Computed values

bare Ge(100), with buckled dimers (p(2×2)), etch step CHF3(g) → CHF2 (on 1 Ge) + F (on 1 Ge) (CHF3 breaking its C-F bond), 1.28 nm² cell | r2SCAN+rVV10 | fluorine-carbon distance in the transition-state geometry, for the bond that breaks 1.94 Å | lower bound on the magnitude of the transition-state imaginary frequency 516 1/cm
adsorbate-free (100) surface of Si0.5Ge0.5 with p(2×2)-ordered tilted dimers, surface Ge atom (bonded to 3 Si; level with the surface's top heavy atom) | r2SCAN on r2SCAN+rVV10 geometries (remark: one random arrangement of the alloy) | ground-state partial charge on Ge from Bader analysis -0.05 e | Bader charge of Ge with the core hole (hole charge included) -0.41 e
w-CoO(0001) with a bridging OH density of 5.7 × 10¹⁴ cm⁻² (Co native oxide model), tetrakis(dimethylamido)hafnium adsorbed on a full inhibitor layer of acetic acid (bound by AcOH + OH* → C2H3O2* + H2O; 5.7 per nm²), less one molecule per cell,, 1.40 nm² periodic slab model | r2SCAN+rVV10 | shortest hydrogen–oxygen distance, from the molecule to an inhibitor 2.53 Å | Hf height of the precursor above the pristine layer's top heavy atom 2.6 Å | Q_Bader(adsorbate) 0.01 e
amorphous In-Ga-Zn oxide (In:Ga:Zn = 2:1:2), O atom (bonded to 1 In and 3 Zn; 3.81 Å from the defect) at interstitial H (charge +1; as a hydroxyl; nearest metals In at 2.5 Å, In at 2.7 Å, In at 2.8 Å, Zn at 2.8 Å and In at 2.9 Å) | r2SCAN (remark: such values missed their lab check; a learned potential made the glass; includes a lasting rearrangement of the glass) | nuclear quadrupole coupling constant C_Q of ¹⁷O -2.57 MHz | EFG tensor asymmetry 0.56
SiO2 on (001)-oriented Si0.5Ge0.5 strained to match the silicon lattice, added N atom (bonded to 2 Si at 1.63 Å with an angle of 140°; 0.1 Å into the Si0.5Ge0.5 from the interface) at an O vacancy with added N (charge -1; 0.1 Å into the Si0.5Ge0.5 from the interface) in a stack | HSE06 ΔSCF (remark: atoms' shifts narrowly missed their lab check; one small model of the interface; the alloy is an ordered stand-in; includes a wider rearrangement of the stack; atoms move off their sites) | E_VBM(Si0.5Ge0.5) − E_CL(N 1s), calibrated to one measured line 394.76 eV
a-Al2O3 slab with 7.2 surface OH per nm², reaction O-H* + WF6 → O-WF5* + HF, 1.11 nm² periodic slab model | r2SCAN+rVV10 (remark: this method missed its lab check on barriers; a higher saddle may lie on the way; includes a surface proton's move; one patch of a glass that a learned potential made; other bonds change too; the slab has a lower form) | E_a from the adsorbed state 1.24 eV
cuprite Cu2O, substitutional manganese impurity at the copper site | HSE06 (remark: a further charge may be stable; this method missed its lab check) | most positive stable charge 1 e | lowest charge state that is stable 0.00 e
reaction Ru(Me-amd)(CO)2* → Ru(CO)2* + Me-amd* on Ru(0001), Me-amd: N,N'-dimethylacetamidinate | r2SCAN+rVV10//rev-vdW-DF2 (remark: the same calculation in rev-vdW-DF2 missed its lab check; DFT didn't follow the whole path) | energy barrier for the surface reaction from the adsorbed initial state 1.19 eV
hydroxylated m-HfO2(-111) slab with 2.3 singly coordinated and 2.3 bridge-bonded OH groups per nm² of surface, surface O atom (bonded to Hf, and to Hf of the adsorbate; accepting an H bond from O; level with the adsorbate-free surface's top heavy atom) beside the adsorbed product of the step O-H* + Hf(OiPr)4 → O-Hf(OiPr)3* + iPrOH, θ = 0.76 nm⁻² | r2SCAN+rVV10 (remark: the product may have lower forms) | interatomic distance between bonded O and Hf atoms 2.05 Å | distance from surface O to the bonded Hf atom of the adsorbate 1.92 Å | r(H···A) as hydrogen-bond acceptor from O–H 1.98 Å
amorphous InGaZnO4 of low density (4.75 g/cm³), Zn atom (bonded to 4 O; 3.61 Å from the defect) at an O vacancy (charge +2; the missing O was bonded to 3 In and 1 Ga; nearest metals In at 2.4 Å, In at 2.6 Å, Ga at 2.7 Å, In at 3.0 Å and Zn at 3.6 Å) | LAK on r2SCAN geometries (remark: such values missed their lab check; a learned potential made the glass; the structure isn't a minimum in HSE06; includes a lasting rearrangement of the glass; the sign means little, as η is near 1) | C_Q(⁶⁷Zn) 34.4 MHz
α-cristobalite SiO2(101) with 4.9 single silanols per nm², band of the Si-O stretch of OH bonded to Si (mixed with the motion of the slab's own bonds; one mode per cell) at the reacting site before the step O-SiH3* + H2O → O-SiH2(OH)* + H2 (earlier: SiH3(NiPr2) binds at O-H and loses NiPr2 as HNiPr2), 1.6 nm² cell | PBEsol (remark: not checked against measurements; rough, from few k-points) | infrared band strength per cell, summed over the two in-plane axes 64 km/mol
the Σ55 (9-52)[11-2] symmetric tilt grain boundary in bcc Nb | r2SCAN (remark: not checked against measurements) | separation energy 3.63 J m⁻²
Rh (space group #225), stretched along [100], otherwise unconstrained | r2SCAN (remark: run without spin, though a magnetic state lies lower at the highest stress; past the first instability in r2SCAN) | volume strain ε_V in tension at ε = 27.5% 12.9 % | volume strain ε_V in tension at ε = 30% 14.3 % | volume strain ε_V in tension at ε = 32.5% 15.7 % | volume strain ε_V in tension at ε = 35% 17.2 % | volume strain ε_V in tension at ε = 37.5% 18.7 %
sinoite (Si2N2O), substitutional copper impurity at the silicon site, charge +1, spin 2, about C1 symmetry, nucleus: Si with 1 O at 1.61 Å and 3 N at 1.71 to 1.74 Å, 3.19 Å from the atom with the most spin | r2SCAN on HSE06 geometries | net spin within the atom's Voronoi cell -0.003 electrons
In-Ga-O in the amorphous phase (In:Ga at. ratio 3:1), O atom (bonded to 3 In and 1 Ga; 2.77 Å from the defect) at interstitial H (charge -1; as H on metal; nearest metals Ga at 1.5 Å, Ga at 3.0 Å, In at 3.0 Å, Ga at 3.1 Å and Ga at 3.2 Å) | r2SCAN (remark: such values missed their lab check; a learned potential made the glass; usually not the lowest form at this charge) | nuclear quadrupole coupling constant C_Q of ¹⁷O 3.42 MHz | EFG tensor asymmetry 0.13
HCO* on Si-terminated PtSi(011) (setting with b < a < c) | rev-vdW-DF2 | net Bader charge of the adsorbate -1.38 e | adsorption-induced work function change at a coverage of one adsorbate per 1.58 nm² -0.03 eV | upper end of the adsorbate's harmonic vibrational spectrum 3024 1/cm
TiSi2 (titanium silicide) (space group #70), substitutional niobium impurity at the titanium site, chemical potentials bounded by the elemental phases or spontaneous vacancy formation, competing compounds not considered | RPBE on r2SCAN geometries (remark: not checked against measurements) | heat of solution of bulk niobium at the Ti-rich limit -0.09 eV | heat of solution of bulk niobium at the Si-rich limit -1.63 eV
methylated silica glass (SiCOH) with three Si atoms per methyl group (simulation cell Si30C10O55H30), reaction Si-CH3 + H2O → Si-OH + CH4 of one molecule with one Si-CH3 bond, at one 1.83 Å bond picked as typical, with the attacked Si bonded to O at 1.61, O at 1.62, O at 1.64 and C at 1.83 Å, and the leaving C to 3 H and 1 Si at angles of 110°, 111° and 112° to the bond | r2SCAN+rVV10 (remark: barely checked against measurements; the glass is a bond-switching model; probably about 0.2 eV too low, to judge by coupled cluster on molecules) | ΔE‡ (relative to the separated gas molecule and glass) 1.76 eV | barrier to reaction from the molecule's energetically most favourable state beside the bond 2.12 eV
loss of one H atom from adsorbed C2H2 to the W(110) surface, leaving CHC* and H* | optB88-vdW//rev-vdW-DF2 (remark: the same calculation in rev-vdW-DF2 missed its lab check) | energy barrier for the surface reaction from the adsorbed initial state 1.18 eV | apparent activation barrier, referenced to the gas-phase reactant -3.14 eV
gas-phase dissociative electron attachment e⁻ + In(dmae) → In⁻ + dmae, dmae: 2-dimethylaminoethoxo | B2GP-PLYP-D3(BJ)//ωB97X-D3(BJ) (remark: not checked against measurements; an atom's spin-orbit lowering may be too small) | thermochemical threshold E_th(0 K) 3.79 eV
N on O's site in amorphous In-Ga-Zn oxide (In:Ga:Zn = 2:1:3), charge 0, with N bonded to Zn at 1.88 Å, Zn at 2.00 Å, In at 2.17 Å | r2SCAN (remark: a learned potential made the glass) | Bader effective charge of that N -1.13 e
aqueous-phase hydrolysis of the Si-Ge linkage by water in the SiH2(OH)-Ge(SiH3)3 cluster representing SiGe, associative pathway in pure water, 3 extra explicit H2O | PBE0-D3(BJ)/SMD//B3LYP-D4 (remark: this method missed its lab check; ωB97M-V's barriers for Ge and SiGe are far above those from measured etch rates) | ΔG‡(25 °C, largest rise from reactants or any earlier minimum) 55.3 kJ/mol | log10 of the per-bond transition state theory rate in s⁻¹ at 25 °C in pure H2O 3.1
α-In2Se3-type Ga2Se3 monolayer, under +2% biaxial strain, relaxed from a polar initial structure, fourfold-coordinated metal at the bottom and sixfold-coordinated metal on top | r2SCAN (remark: not checked against measurements; another form is lower than the polar one) | in-plane lattice constant 3.869 Å | height difference h between the uppermost and lowermost atomic planes 6.22 Å | height of the middle anion above the metals' mean 0.371 Å | 2D polarization P_z (+z upward, normal to the layers) -10.64 pC/m | vacuum-to-vacuum electrostatic potential step (top minus bottom) -1.202 V | mean in-plane 2D stress (positive if tensile) 2.46 N/m
the gas-phase reaction HfCpCl3 + SiF(OH)(OSiH3)2 → Hf(OSiF(OSiH3)2)Cl3 + CpH, second reactant: a molecular model of a silanol beside a fluoride; surface modeled: silica | PBE0-D3(BJ)//ωB97X-D3(BJ) (remark: not checked against measurements) | heat of reaction ΔH at 298 K 11.7 kJ/mol
wurtzite-structure GaN containing 8.33 at.% strontium and 8.33 at.% zirconium relative to total cations, cell relaxed to zero stress, single Ga40Sr4Zr4N48 SQS, all units switched together via the layered hexagonal phase | LDA (remark: not checked against measurements) | ferroelectric switching barrier 366.3 meV per formula unit | reaction energy of polarization switching, E_final − E_initial, without dopant rearrangement 20.0 meV per formula unit | half the switched polarization along c 125.0 μC/cm²
amorphous In-Ga-Zn oxide (In:Ga:Zn = 1:3:6), O atom (bonded to 2 Ga and 2 Zn; 3.70 Å from the defect) at interstitial H (charge -1; as a hydroxyl; nearest metals Zn at 2.4 Å, Ga at 2.4 Å, Zn at 2.6 Å, Ga at 2.9 Å and Zn at 3.2 Å) | LAK on r2SCAN geometries (remark: such values missed their lab check; a learned potential made the glass; it may ionize in a larger cell; metals trap two of the electrons, and in HSE06 such forms are almost never as stable as charge +1; the sign means little, as η is near 1) | nuclear quadrupole coupling constant C_Q of ¹⁷O -2.38 MHz
the gas-phase reaction Pt(MeCp)Me3 → Pt(MeCp)Me2 + Me | PBE0-D3(BJ) | Pt-C bond distance to the departing ligand in the reactant complex 2.053 Å | total Mayer-Wiberg bond order to the leaving ligand 0.71 | relaxed force constant of the dissociating bond 252 N/m | QTAIM charge of the leaving ligand in the reactant -0.12 e | D_e (frozen fragment geometries) 292 kJ/mol
H–Si(100)(2×1) with one Si–H bond per dimer atom, gain peak (mostly the Si-H stretch of SiH bonded to three Si) in the infrared difference spectrum (after less before, reacting groups only, field normal to the surface, 20 cm-1 line width) of the step Si-H* + HfBr4 → Si-HfBr3* + HBr, slab model with a cell area of 1.2 nm² | r2SCAN+rVV10 (remark: not checked against measurements; this method's intensities are noisy on Si and Ge, and weak ones by twofold or more; the product may have lower forms) | IR band strength gained per cell, quoted for a single line with the same peak height 5.9 km/mol
aqueous oxidation of the Ge-H bond of GeH(GeH3)2-H (a cluster model of germanium) by H2O2 with NH3, 1 mol dm⁻³ preassociated etchant, 3 further water molecules treated explicitly, oxidation in one elementary step | ωB97M-V/SMD//B3LYP-D4 (remark: this method missed its lab check) | electronic energy of the pre-reaction complex with respect to the separated reactants -30.9 kJ/mol | electronic energy of the exit-channel complex relative to the separated-reactant asymptote -392.1 kJ/mol
HfZrO4 (hafnium zirconium oxide) (space group #7), vacant zirconium site, ferroelectric orthorhombic phase with alternating (001) planes of Hf and Zr, q = -2 | r2SCAN (remark: such values missed their lab check) | O 1s initial-state CLS (binding-energy scale, perfect-crystal reference) of one atom at a distance of 1.7 Å from the defect centre 0.96 eV | O 1s initial-state CLS (binding-energy scale, perfect-crystal reference) of one atom at a distance of 2.1 Å from the defect centre 1.76 eV | O 1s initial-state CLS (binding-energy scale, perfect-crystal reference) of one atom at a distance of 2.3 Å from the defect centre -1.08 eV | ΔE_B(O 1s) relative to the perfect crystal (initial state, mean of 2 atoms 2.4 Å from the defect centre) -0.95 eV | initial-state O 1s BE shift vs. pristine bulk (one atom at 2.5 Å from the defect center, lower-valued of 2 distinct environments there) -1.03 eV | O 1s BE shift vs. defect-free bulk in the initial-state approximation (single atom 2.5 Å from the defect centre, higher-valued of 2 environments at this distance) -0.90 eV
rock-salt MgO, hydrogen in an interstitial position, q = -1, defect density 1×10²⁰ cm⁻³, without phonon-carrier scattering | HSE06 (partly with r2SCAN force constants) + T-matrix and Boltzmann transport (remark: the same calculation in r2SCAN missed its lab check on dopants that give free carriers; the defect's scattering is probably a little low) | suppression of the phonon thermal conductivity at room temperature 25 % | thermal resistivity increment ΔW (300 K) 6.0 m K/kW
MoSi2 (molybdenum silicide) (space group #139), interstitial nickel diffusion | PBEsol on r2SCAN geometries (remark: not checked against measurements) | migration energy in the (001) plane 3.55 eV | E_m (3D), upper bound 3.86 eV